titanium nitride (TiN), point defect Au_Ti by DFT-PBEsol (remark: not checked against measurements) -> change in defect formation energy at -1.5% volumetric strain under hydrostatic deformation 216 meV, change in defect formation energy at +1.5% volumetric strain under hydrostatic deformation -211 meV, ΔEf at -2% biaxial strain in the (001) plane, lowest-energy defect orientation 400 meV, ΔEf at +2% biaxial strain in the (001) plane, lowest-energy defect orientation -499 meV, formation energy at -1% strain under [100] uniaxial stress relative to the unstrained crystal, energetically most favourable orientation 84 meV, formation energy at +1% strain under [100] uniaxial stress relative to the unstrained crystal, energetically most favourable orientation -110 meV
W, point defect Cu_W by DFT-PBEsol (remark: this method missed its lab check) -> change in defect formation energy at -1.5% volumetric strain under hydrostatic deformation -96 meV, change in defect formation energy at +1.5% volumetric strain under hydrostatic deformation 86 meV, formation energy relative to the unstrained crystal at -2% biaxial strain in the (110) plane -182 meV, formation energy relative to the unstrained crystal at +2% biaxial strain in the (110) plane 100 meV, ΔE^f (σ ∥ [100], ε = -1%) -37 meV, ΔE^f (σ ∥ [100], ε = +1%) 18 meV
m-ZrO₂, Fᵢ-Hᵢ pair, ground-state configuration in each charge state by hybrid DFT (HSE06) (remark: the supercell may bias an open shell's anisotropy; not checked against measurements) -> change in defect formation energy at -1.5% volumetric strain under hydrostatic deformation, charge state +1, Fermi level at the VBM 25 meV, change in defect formation energy at +1.5% volumetric strain under hydrostatic deformation, charge state +1, Fermi level at the VBM -40 meV, formation energy at -2% (001) biaxial strain relative to the unstrained crystal, charge state +1, Fermi level at the valence band maximum 107 meV, formation energy at +2% (001) biaxial strain relative to the unstrained crystal, charge state +1, Fermi level at the valence band maximum -101 meV, strain-induced shift in formation energy for charge state q = +1 with EF at the valence band maximum, uniaxial stress along [100], ε = -1% -42 meV, strain-induced shift in formation energy for charge state q = +1 with EF at the valence band maximum, uniaxial stress along [100], ε = +1% 38 meV
CsCl-type AlNi, point defect Sc_Al by DFT-PBEsol (remark: not checked against measurements) -> change in defect formation energy at -1.5% volumetric strain under hydrostatic deformation 113 meV, change in defect formation energy at +1.5% volumetric strain under hydrostatic deformation -109 meV, formation energy relative to the unstrained crystal at -2% biaxial strain in the (001) plane 118 meV, formation energy relative to the unstrained crystal at +2% biaxial strain in the (001) plane -83 meV, ΔE^f (σ ∥ [100], ε = -1%) 18 meV, ΔE^f (σ ∥ [100], ε = +1%) -14 meV
gallium nitride (GaN), point defect N_Ga, ground-state configuration in each charge state by hybrid DFT (HSE06) (remark: not checked against measurements) -> change in defect formation energy at -1.5% volumetric strain under hydrostatic deformation, charge state +1, Fermi level at the VBM -148 meV, change in defect formation energy at +1.5% volumetric strain under hydrostatic deformation, charge state +1, Fermi level at the VBM 125 meV, formation energy at -2% (001) biaxial strain relative to the unstrained crystal, charge state +1, Fermi level at the valence band maximum -632 meV, E_form(ε = -1%) − E_form(ε = 0), uniaxial σ ∥ [100], q = +1, EF = EV, lowest-energy orientation -66 meV, E_form(ε = +1%) − E_form(ε = 0), uniaxial σ ∥ [100], q = +1, EF = EV, lowest-energy orientation 133 meV
monoclinic HfO2 in P21/c, interstitial F next to interstitial H, in its lowest form at each charge by hybrid DFT (HSE06) (remark: not checked against measurements) -> ΔE^f (q = 0, hydrostatic, ΔV/V0 = -1.5%) 95 meV, ΔE^f (q = 0, hydrostatic, ΔV/V0 = +1.5%) -80 meV, formation energy at -2% (001) biaxial strain relative to the unstrained crystal, q = 0 20 meV, formation energy at +2% (001) biaxial strain relative to the unstrained crystal, q = 0 -18 meV, change in defect formation energy at -1% strain under uniaxial stress along [100], charge state 0 -20 meV, change in defect formation energy at +1% strain under uniaxial stress along [100], charge state 0 11 meV
indium gallium zinc oxide (InGaZnO₄) in No. 10, point defect V_Zn, ordered cation arrangement, most stable geometry at each charge q by hybrid DFT (HSE06) (remark: not checked against measurements) -> change in defect formation energy at -1.5% volumetric strain under hydrostatic deformation, charge state -2, Fermi level at the VBM -33 meV, change in defect formation energy at +1.5% volumetric strain under hydrostatic deformation, charge state -2, Fermi level at the VBM 6 meV, formation energy at -2% (001) biaxial strain relative to the unstrained crystal, charge state -2, Fermi level at the valence band maximum 249 meV, formation energy at +2% (001) biaxial strain relative to the unstrained crystal, charge state -2, Fermi level at the valence band maximum -325 meV, strain-induced shift in formation energy for charge state q = -2 with EF at the valence band maximum, uniaxial stress along [100], ε = -1% 38 meV, strain-induced shift in formation energy for charge state q = -2 with EF at the valence band maximum, uniaxial stress along [100], ε = +1% -40 meV
Si, Al_Si-Fᵢ pair, ground-state configuration in each charge state by hybrid DFT (HSE06) -> ΔE^f (q = 0, hydrostatic, ΔV/V0 = -1.5%) 163 meV, ΔE^f (q = 0, hydrostatic, ΔV/V0 = +1.5%) -159 meV, ΔEf at -2% biaxial strain in the (001) plane, lowest-energy defect orientation, q = 0 264 meV, ΔEf at +2% biaxial strain in the (001) plane, lowest-energy defect orientation, q = 0 -274 meV, formation enthalpy change of the defect in charge state 0 with uniaxial loading along [110] to -1% strain, preferred orientation 30 meV, formation enthalpy change of the defect in charge state 0 with uniaxial loading along [110] to +1% strain, preferred orientation -96 meV
zinc-blende AlAs in F-43m, vacancy of Al, in its lowest form at each charge by hybrid DFT (HSE06) (remark: the same atoms are lower as another defect; the spin is unsure; not checked against measurements) -> change in defect formation energy at -1.5% volumetric strain under hydrostatic deformation, charge state +1, Fermi level at the VBM 27 meV, change in defect formation energy at +1.5% volumetric strain under hydrostatic deformation, charge state +1, Fermi level at the VBM -49 meV, strain-induced change in formation energy of the defect in charge state +1 with the Fermi level at the valence band maximum, most favourable orientation, (001) biaxial strain of +2% -16 meV, E_form(ε = -1%) − E_form(ε = 0), uniaxial σ ∥ [110], q = +1, EF = EV, lowest-energy orientation 58 meV, E_form(ε = +1%) − E_form(ε = 0), uniaxial σ ∥ [110], q = +1, EF = EV, lowest-energy orientation 1 meV
β-Ga2O3 in C2/m, Ag on Ga's site, in its lowest form at each charge by hybrid DFT (HSE06) (remark: the supercell may bias an open shell's anisotropy; not checked against measurements) -> change in defect formation energy at -1.5% volumetric strain under hydrostatic deformation, charge state +1, Fermi level at the VBM 79 meV, change in defect formation energy at +1.5% volumetric strain under hydrostatic deformation, charge state +1, Fermi level at the VBM -79 meV, formation energy at -2% (001) biaxial strain relative to the unstrained crystal, charge state +1, Fermi level at the valence band maximum 127 meV, formation energy at +2% (001) biaxial strain relative to the unstrained crystal, charge state +1, Fermi level at the valence band maximum -49 meV, strain-induced shift in formation energy for charge state q = +1 with EF at the valence band maximum, uniaxial stress along [100], ε = -1% -17 meV, strain-induced shift in formation energy for charge state q = +1 with EF at the valence band maximum, uniaxial stress along [100], ε = +1% 17 meV
aluminum nitride (AlN), Ge_Al-V_Al pair, ground-state configuration in each charge state by hybrid DFT (HSE06) (remark: not checked against measurements) -> change in defect formation energy at -1.5% volumetric strain under hydrostatic deformation, charge state -1, Fermi level at the VBM 72 meV, change in defect formation energy at +1.5% volumetric strain under hydrostatic deformation, charge state -1, Fermi level at the VBM -86 meV, formation energy at -2% (001) biaxial strain relative to the unstrained crystal, charge state -1, Fermi level at the valence band maximum 420 meV, formation energy at +2% (001) biaxial strain relative to the unstrained crystal, charge state -1, Fermi level at the valence band maximum -518 meV, E_form(ε = -1%) − E_form(ε = 0), uniaxial σ ∥ [100], q = -1, EF = EV, lowest-energy orientation 82 meV, E_form(ε = +1%) − E_form(ε = 0), uniaxial σ ∥ [100], q = -1, EF = EV, lowest-energy orientation -93 meV
α-quartz SiO₂ in No. 154, Al_Si-V_O pair, ground-state configuration in each charge state by hybrid DFT (HSE06) (remark: not checked against measurements) -> change in defect formation energy at -1.5% volumetric strain under hydrostatic deformation, charge state +1, Fermi level at the VBM 17 meV, change in defect formation energy at +1.5% volumetric strain under hydrostatic deformation, charge state +1, Fermi level at the VBM -19 meV, formation energy at -2% (001) biaxial strain relative to the unstrained crystal, charge state +1, Fermi level at the valence band maximum 21 meV, formation energy at +2% (001) biaxial strain relative to the unstrained crystal, charge state +1, Fermi level at the valence band maximum -58 meV, E_form(ε = -1%) − E_form(ε = 0), uniaxial σ ∥ [100], q = +1, EF = EV, lowest-energy orientation 1 meV, E_form(ε = +1%) − E_form(ε = 0), uniaxial σ ∥ [100], q = +1, EF = EV, lowest-energy orientation -7 meV
alpha-Al₂O₃ in No. 167, point defect W_Al, ground-state configuration in each charge state by hybrid DFT (HSE06) (remark: the supercell may bias an open shell's anisotropy; not checked against measurements) -> ΔE^f (q = 0, hydrostatic, ΔV/V0 = -1.5%) 237 meV, ΔE^f (q = 0, hydrostatic, ΔV/V0 = +1.5%) -228 meV, formation energy at -2% (001) biaxial strain relative to the unstrained crystal, q = 0 519 meV, formation energy at +2% (001) biaxial strain relative to the unstrained crystal, q = 0 -519 meV, formation enthalpy change of the defect in charge state 0 with uniaxial loading along [100] to -1% strain, preferred orientation 91 meV, formation enthalpy change of the defect in charge state 0 with uniaxial loading along [100] to +1% strain, preferred orientation -92 meV
sinoite (Si₂N₂O), point defect Sb_Si, ground-state configuration in each charge state by hybrid DFT (HSE06) (remark: the supercell may bias an open shell's anisotropy; not checked against measurements) -> ΔE^f (q = 0, hydrostatic, ΔV/V0 = -1.5%) 140 meV, ΔE^f (q = 0, hydrostatic, ΔV/V0 = +1.5%) -151 meV, formation energy at -2% (001) biaxial strain relative to the unstrained crystal, q = 0 336 meV, formation energy at +2% (001) biaxial strain relative to the unstrained crystal, q = 0 -427 meV, change in defect formation energy at -1% strain under uniaxial stress along [100], charge state 0 107 meV, change in defect formation energy at +1% strain under uniaxial stress along [100], charge state 0 -116 meV
α-quartz GeO₂, point defect V_Ge, ground-state configuration in each charge state by hybrid DFT (HSE06) (remark: depends on the cell's size; not checked against measurements) -> ΔE^f (q = 0, hydrostatic, ΔV/V0 = -1.5%) -26 meV, ΔE^f (q = 0, hydrostatic, ΔV/V0 = +1.5%) 25 meV, formation energy at -2% (001) biaxial strain relative to the unstrained crystal, q = 0 184 meV, formation energy at +2% (001) biaxial strain relative to the unstrained crystal, q = 0 -208 meV, formation enthalpy change of the defect in charge state 0 with uniaxial loading along [100] to -1% strain, preferred orientation -23 meV, formation enthalpy change of the defect in charge state 0 with uniaxial loading along [100] to +1% strain, preferred orientation -84 meV
bixbyite In₂O₃ in No. 206, Si_In-Hᵢ pair, ground-state configuration in each charge state by hybrid DFT (HSE06) (remark: not checked against measurements) -> change in defect formation energy at -1.5% volumetric strain under hydrostatic deformation, charge state +2, Fermi level at the VBM -74 meV, change in defect formation energy at +1.5% volumetric strain under hydrostatic deformation, charge state +2, Fermi level at the VBM 58 meV, strain-induced change in formation energy of the defect in charge state +2 with the Fermi level at the valence band maximum, most favourable orientation, (001) biaxial strain of -2% -119 meV, strain-induced change in formation energy of the defect in charge state +2 with the Fermi level at the valence band maximum, most favourable orientation, (001) biaxial strain of +2% 8 meV, E_form(ε = -1%) − E_form(ε = 0), uniaxial σ ∥ [110], q = +2, EF = EV, lowest-energy orientation -40 meV, E_form(ε = +1%) − E_form(ε = 0), uniaxial σ ∥ [110], q = +2, EF = EV, lowest-energy orientation -27 meV
BN in No. 216, C_N-V_N pair, ground-state configuration in each charge state by hybrid DFT (HSE06) (remark: not checked against measurements) -> change in defect formation energy at -1.5% volumetric strain under hydrostatic deformation, charge state +2, Fermi level at the VBM 231 meV, change in defect formation energy at +1.5% volumetric strain under hydrostatic deformation, charge state +2, Fermi level at the VBM -234 meV, strain-induced change in formation energy of the defect in charge state +2 with the Fermi level at the valence band maximum, most favourable orientation, (001) biaxial strain of -2% 499 meV, strain-induced change in formation energy of the defect in charge state +2 with the Fermi level at the valence band maximum, most favourable orientation, (001) biaxial strain of +2% -232 meV, E_form(ε = -1%) − E_form(ε = 0), uniaxial σ ∥ [110], q = +2, EF = EV, lowest-energy orientation 161 meV, E_form(ε = +1%) − E_form(ε = 0), uniaxial σ ∥ [110], q = +2, EF = EV, lowest-energy orientation -58 meV
Mo, point defect Sn_Mo by DFT-PBEsol (remark: this method missed its lab check) -> change in defect formation energy at -1.5% volumetric strain under hydrostatic deformation 99 meV, change in defect formation energy at +1.5% volumetric strain under hydrostatic deformation -100 meV, formation energy relative to the unstrained crystal at -2% biaxial strain in the (110) plane 149 meV, formation energy relative to the unstrained crystal at +2% biaxial strain in the (110) plane -141 meV, ΔE^f (σ ∥ [100], ε = -1%) 27 meV, ΔE^f (σ ∥ [100], ε = +1%) -37 meV
4H-SiC, point defect B_C, ground-state configuration in each charge state by hybrid DFT (HSE06) (remark: not checked against measurements) -> ΔE^f (q = 0, hydrostatic, ΔV/V0 = -1.5%) 104 meV, ΔE^f (q = 0, hydrostatic, ΔV/V0 = +1.5%) -104 meV, formation energy at -2% (001) biaxial strain relative to the unstrained crystal, q = 0 159 meV, formation energy at +2% (001) biaxial strain relative to the unstrained crystal, q = 0 -244 meV, formation enthalpy change of the defect in charge state 0 with uniaxial loading along [100] to -1% strain, preferred orientation -29 meV, formation enthalpy change of the defect in charge state 0 with uniaxial loading along [100] to +1% strain, preferred orientation -82 meV
β-Si₃N₄, point defect Hg_Si, ground-state configuration in each charge state by hybrid DFT (HSE06) (remark: not checked against measurements) -> change in defect formation energy at -1.5% volumetric strain under hydrostatic deformation, charge state -2, Fermi level at the VBM 417 meV, change in defect formation energy at +1.5% volumetric strain under hydrostatic deformation, charge state -2, Fermi level at the VBM -414 meV, formation energy at -2% (001) biaxial strain relative to the unstrained crystal, charge state -2, Fermi level at the valence band maximum 758 meV, formation energy at +2% (001) biaxial strain relative to the unstrained crystal, charge state -2, Fermi level at the valence band maximum -824 meV, E_form(ε = -1%) − E_form(ε = 0), uniaxial σ ∥ [100], q = -2, EF = EV, lowest-energy orientation 23 meV, E_form(ε = +1%) − E_form(ε = 0), uniaxial σ ∥ [100], q = -2, EF = EV, lowest-energy orientation -162 meV
B1 TaC, point defect In_Ta by DFT-PBEsol (remark: not checked against measurements) -> change in defect formation energy at -1.5% volumetric strain under hydrostatic deformation 130 meV, change in defect formation energy at +1.5% volumetric strain under hydrostatic deformation -131 meV, formation energy relative to the unstrained crystal at -2% biaxial strain in the (001) plane 269 meV, formation energy relative to the unstrained crystal at +2% biaxial strain in the (001) plane -311 meV, ΔE^f (σ ∥ [100], ε = -1%) 60 meV, ΔE^f (σ ∥ [100], ε = +1%) -67 meV
Ge, point defect W_Ge, ground-state configuration in each charge state by hybrid DFT (HSE06) (remark: the spin is unsure) -> change in defect formation energy at -1.5% volumetric strain under hydrostatic deformation, charge state -1, Fermi level at the VBM 30 meV, strain-induced change in formation energy of the defect in charge state -1 with the Fermi level at the valence band maximum, most favourable orientation, (001) biaxial strain of -2% -102 meV
Al, point defect Cd_Al by DFT-PBEsol (remark: this method missed its lab check) -> change in defect formation energy at -1.5% volumetric strain under hydrostatic deformation 47 meV, change in defect formation energy at +1.5% volumetric strain under hydrostatic deformation -46 meV, formation energy relative to the unstrained crystal at -2% biaxial strain in the (111) plane 76 meV, formation energy relative to the unstrained crystal at +2% biaxial strain in the (111) plane -65 meV, ΔE^f (σ ∥ [100], ε = -1%) 12 meV, ΔE^f (σ ∥ [100], ε = +1%) -6 meV
C in No. 227, N_C-O_C pair, ground-state configuration in each charge state by hybrid DFT (HSE06) -> change in defect formation energy at -1.5% volumetric strain under hydrostatic deformation, charge state -1, Fermi level at the VBM 192 meV, change in defect formation energy at +1.5% volumetric strain under hydrostatic deformation, charge state -1, Fermi level at the VBM -190 meV, strain-induced change in formation energy of the defect in charge state -1 with the Fermi level at the valence band maximum, most favourable orientation, (001) biaxial strain of -2% -91 meV, strain-induced change in formation energy of the defect in charge state -1 with the Fermi level at the valence band maximum, most favourable orientation, (001) biaxial strain of +2% -910 meV, E_form(ε = -1%) − E_form(ε = 0), uniaxial σ ∥ [110], q = -1, EF = EV, lowest-energy orientation -172 meV, E_form(ε = +1%) − E_form(ε = 0), uniaxial σ ∥ [110], q = -1, EF = EV, lowest-energy orientation -234 meV